1. monoclinic Ce8TaS17 [C2/m]: DFT-r2SCAN Ce 5d electron count per atom (filled states) 2.0, Ce 4f electron count per atom (filled states) 1.0, occupied Ce 4f band center relative to the Fermi level -1.09 eV, Ta 5d electron count per atom (filled states) 3.5, S 3p electron count per atom (filled states) 4.5, occupied S 3p band center relative to the Fermi level -2.65 eV
2. La5Ga4SnSb10 [P1]: r²SCAN+rVV10 Sb 5p electron count per atom (filled states) 3.4, occupied Sb 5p band center relative to the Fermi level -2.46 eV
3. hexagonal Hf2NiAs2 [P6_3/mmc]: DFT-r2SCAN As 4p electron count per atom (filled states) 3.8, occupied As 4p band center relative to the Fermi level -4.96 eV
4. monoclinic AgIrS2 [P2/c]: DFT-r2SCAN Ag 4d electron count per atom (filled states) 9.8, barycentre of the filled part of the Ag 4d band referenced to the valence band edge E_v -4.11 eV, Ir 5d electron count per atom (filled states) 7.6, barycentre of the filled part of the Ir 5d band referenced to the valence band edge E_v -2.84 eV, S 3p electron count per atom (filled states) 4.5, barycentre of the filled part of the S 3p band referenced to the valence band edge E_v -4.39 eV
5. monoclinic CsAlTe3 [P2_1/c]: r²SCAN+rVV10 Cs 5p electron count per atom (filled states) 6.0, barycentre of the filled part of the Cs 5p band referenced to the valence band edge E_v -8.66 eV, Al 3p electron count per atom (filled states) 1.9, Te 5s electron count per atom (filled states) 1.8, barycentre of the filled part of the Te 5s band referenced to the valence band edge E_v -10.73 eV, Te 5p electron count per atom (filled states) 4.5
6. tetragonal TiNb2Ga4 [I4/mmm]: DFT-r2SCAN Ga 4p electron count per atom (filled states) 2.2, occupied Ga 4p band center relative to the Fermi level -3.44 eV
7. trigonal Ti4Al2ON [P-3m1]: DFT-r2SCAN Ti 3d electron count per atom (filled states) 2.8, occupied Ti 3d band center relative to the Fermi level -2.16 eV, Al 3p electron count per atom (filled states) 2.3, occupied Al 3p band center relative to the Fermi level -3.02 eV, O 2p electron count per atom (filled states) 4.9, occupied O 2p band center relative to the Fermi level -7.34 eV
8. triclinic C16H14FeN6S4 [P-1]: r²SCAN+rVV10 H 1s electron count per atom (filled states) 0.6, barycentre of the filled part of the H 1s band referenced to the valence band edge E_v -7.70 eV, S 3p electron count per atom (filled states) 4.3, barycentre of the filled part of the S 3p band referenced to the valence band edge E_v -3.70 eV
9. orthorhombic BaSr2Al2 [Cmc2_1]: r²SCAN+rVV10 Ba 5p electron count per atom (filled states) 6.0, occupied Ba 5p band center relative to the Fermi level -14.23 eV, Al 3p electron count per atom (filled states) 3.0, occupied Al 3p band center relative to the Fermi level -1.35 eV
10. tetragonal Ta3RhIr2 [P4/mmm]: DFT-r2SCAN Ta 5d electron count per atom (filled states) 3.9, occupied Ta 5d band center relative to the Fermi level -2.85 eV, Rh 4d electron count per atom (filled states) 8.2, occupied Rh 4d band center relative to the Fermi level -3.10 eV, Ir 5d electron count per atom (filled states) 7.9, occupied Ir 5d band center relative to the Fermi level -3.46 eV
11. cubic Rb2PbZnF6 [Fm-3m]: DFT-r2SCAN Rb 4p electron count per atom (filled states) 6.0, barycentre of the filled part of the Rb 4p band referenced to the valence band edge E_v -9.54 eV, Pb 6s electron count per atom (filled states) 1.8, barycentre of the filled part of the Pb 6s band referenced to the valence band edge E_v -5.11 eV, Pb 6p electron count per atom (filled states) 0.7, barycentre of the filled part of the Pb 6p band referenced to the valence band edge E_v -4.29 eV
12. monoclinic TlSr2SbO6 [P2_1/c]: DFT-r2SCAN Sb 5p electron count per atom (filled states) 1.1, barycentre of the filled part of the Sb 5p band referenced to the valence band edge E_v -3.90 eV, O 2p electron count per atom (filled states) 5.1, barycentre of the filled part of the O 2p band referenced to the valence band edge E_v -1.57 eV
13. rhombohedral CsYTe3O8 [R-3]: DFT-r2SCAN Te 5p electron count per atom (filled states) 1.9, barycentre of the filled part of the Te 5p band referenced to the valence band edge E_v -4.20 eV, O 2p electron count per atom (filled states) 5.0, barycentre of the filled part of the O 2p band referenced to the valence band edge E_v -2.43 eV
14. rhombohedral SrCa3(CO3)4 [R32]: DFT-r2SCAN C 2p electron count per atom (filled states) 1.4, barycentre of the filled part of the C 2p band referenced to the valence band edge E_v -5.92 eV, O 2p electron count per atom (filled states) 4.9, barycentre of the filled part of the O 2p band referenced to the valence band edge E_v -3.07 eV
15. orthorhombic C4H5NO3 [P2_12_12_1]: r²SCAN+rVV10 N 2p electron count per atom (filled states) 3.2, barycentre of the filled part of the N 2p band referenced to the valence band edge E_v -6.12 eV
16. rhombohedral ZrTi4Te8 [R-3m]: r²SCAN+rVV10 Zr 4d electron count per atom (filled states) 3.0, occupied Zr 4d band center relative to the Fermi level -3.34 eV, Ti 3d electron count per atom (filled states) 2.9, occupied Ti 3d band center relative to the Fermi level -2.22 eV, Te 5s electron count per atom (filled states) 1.8, occupied Te 5s band center relative to the Fermi level -11.65 eV
17. tetragonal Au2Zn2Sn [I4/mmm]: DFT-r2SCAN Au 5d electron count per atom (filled states) 9.7, occupied Au 5d band center relative to the Fermi level -5.09 eV, Zn 3d electron count per atom (filled states) 10, occupied Zn 3d band center relative to the Fermi level -7.71 eV, Sn 5s electron count per atom (filled states) 1.8, occupied Sn 5s band center relative to the Fermi level -6.75 eV
18. triclinic C11H8N3NiS4 [P-1]: r²SCAN+rVV10 Ni 3d electron count per atom (filled states) 8.6, barycentre of the filled part of the Ni 3d band referenced to the valence band edge E_v -2.26 eV, C 2p electron count per atom (filled states) 2.5, barycentre of the filled part of the C 2p band referenced to the valence band edge E_v -5.97 eV, N 2p electron count per atom (filled states) 3.3, barycentre of the filled part of the N 2p band referenced to the valence band edge E_v -5.12 eV
19. K4LiCe3Se8 [R-3m]: r²SCAN+rVV10 K 3p electron count per atom (filled states) 6.0, occupied K 3p band center relative to the Fermi level -13.71 eV, Ce 5d electron count per atom (filled states) 2.0, Ce 4f electron count per atom (filled states) 1.0, occupied Ce 4f band center relative to the Fermi level -1.00 eV, Se 4p electron count per atom (filled states) 4.8
20. monoclinic CeYAc2O6 [P2_1/c]: r²SCAN+U Ac 6d electron count per atom (filled states) 1.1, barycentre of the filled part of the Ac 6d band referenced to the valence band edge E_v -4.78 eV, Ac 5f electron count per atom (filled states) 0.4, barycentre of the filled part of the Ac 5f band referenced to the valence band edge E_v -4.26 eV, O 2p electron count per atom (filled states) 4.8, barycentre of the filled part of the O 2p band referenced to the valence band edge E_v -4.33 eV
21. Pt4Cu5Ag [Pmmm]: DFT-r2SCAN Pt 5d electron count per atom (filled states) 9.2, occupied Pt 5d band center relative to the Fermi level -2.98 eV, Cu 3d electron count per atom (filled states) 9.7, occupied Cu 3d band center relative to the Fermi level -2.34 eV, Ag 4d electron count per atom (filled states) 9.8, occupied Ag 4d band center relative to the Fermi level -4.89 eV
22. rhombohedral Li3Mn3VS8 [R-3m]: DFT-r2SCAN Mn 3d electron count per atom (filled states) 5.2, occupied Mn 3d band center relative to the Fermi level -3.74 eV, V 3d electron count per atom (filled states) 3.6, occupied V 3d band center relative to the Fermi level -2.31 eV, S 3p electron count per atom (filled states) 4.9, occupied S 3p band center relative to the Fermi level -3.41 eV
23. Ba2PdPt4Ga3 [P-4m2]: DFT-r2SCAN Ga 4s electron count per atom (filled states) 1.4, occupied Ga 4s band center relative to the Fermi level -6.58 eV, Ga 4p electron count per atom (filled states) 2.2, occupied Ga 4p band center relative to the Fermi level -3.36 eV
24. triclinic Na6P4O10·4H2O [P-1]: DFT-r2SCAN H 1s electron count per atom (filled states) 0.4, barycentre of the filled part of the H 1s band referenced to the valence band edge E_v -7.89 eV, P 3p electron count per atom (filled states) 1.8, barycentre of the filled part of the P 3p band referenced to the valence band edge E_v -5.66 eV, O 2p electron count per atom (filled states) 5.1, barycentre of the filled part of the O 2p band referenced to the valence band edge E_v -3.72 eV
25. orthorhombic Ni6ZnP3 [Cmc2_1]: DFT-r2SCAN Ni 3d electron count per atom (filled states) 8.9, occupied Ni 3d band center relative to the Fermi level -2.48 eV, Zn 3d electron count per atom (filled states) 10, occupied Zn 3d band center relative to the Fermi level -7.49 eV, P 3p electron count per atom (filled states) 3.9, occupied P 3p band center relative to the Fermi level -5.61 eV
26. monoclinic Cs2KYBr6 [P2_1/c]: r²SCAN+rVV10 Cs 5p electron count per atom (filled states) 6.0, barycentre of the filled part of the Cs 5p band referenced to the valence band edge E_v -6.27 eV, K 3p electron count per atom (filled states) 6.0, barycentre of the filled part of the K 3p band referenced to the valence band edge E_v -11.48 eV, Y 4d electron count per atom (filled states) 1.7, Br 4p electron count per atom (filled states) 5.6
27. La6Si2Sb [Immm]: DFT-r2SCAN Sb 5s electron count per atom (filled states) 1.5, occupied Sb 5s band center relative to the Fermi level -9.40 eV, Sb 5p electron count per atom (filled states) 3.6, occupied Sb 5p band center relative to the Fermi level -2.71 eV
28. CaMn3(P2O7)2 [P21/c]: r²SCAN+U Mn 3d electron count per atom (filled states) 5.2, barycentre of the filled part of the Mn 3d band referenced to the valence band edge E_v -2.03 eV, P 3p electron count per atom (filled states) 1.1, barycentre of the filled part of the P 3p band referenced to the valence band edge E_v -6.49 eV, O 2p electron count per atom (filled states) 5.1, barycentre of the filled part of the O 2p band referenced to the valence band edge E_v -4.16 eV
29. La2Pd6Ga [R-3m]: DFT-r2SCAN La 5d electron count per atom (filled states) 1.9, occupied La 5d band center relative to the Fermi level -3.17 eV, La 4f electron count per atom (filled states) 0.2, occupied La 4f band center relative to the Fermi level -2.72 eV, Pd 4d electron count per atom (filled states) 9.3, occupied Pd 4d band center relative to the Fermi level -3.25 eV
30. Ge3SiO8 [P3221]: DFT-r2SCAN Ge 4s electron count per atom (filled states) 0.5, barycentre of the filled part of the Ge 4s band referenced to the valence band edge E_v -7.44 eV, Ge 4p electron count per atom (filled states) 1.0, barycentre of the filled part of the Ge 4p band referenced to the valence band edge E_v -3.96 eV, Si 3p electron count per atom (filled states) 0.9, barycentre of the filled part of the Si 3p band referenced to the valence band edge E_v -3.90 eV
31. orthorhombic Li2AgCuS2 [Ibam]: DFT-r2SCAN Ag 4d electron count per atom (filled states) 9.9, barycentre of the filled part of the Ag 4d band referenced to the valence band edge E_v -3.51 eV, Cu 3d electron count per atom (filled states) 9.7, barycentre of the filled part of the Cu 3d band referenced to the valence band edge E_v -1.64 eV, S 3p electron count per atom (filled states) 5.2, barycentre of the filled part of the S 3p band referenced to the valence band edge E_v -3.09 eV
32. monoclinic Rb2AcNpTe4 [P2/m]: r²SCAN+rVV10 Np 5f electron count per atom (filled states) 4.2, barycentre of the filled part of the Np 5f band referenced to the valence band edge E_v -0.55 eV, Te 5s electron count per atom (filled states) 1.7, barycentre of the filled part of the Te 5s band referenced to the valence band edge E_v -10.20 eV, Te 5p electron count per atom (filled states) 4.7, barycentre of the filled part of the Te 5p band referenced to the valence band edge E_v -1.87 eV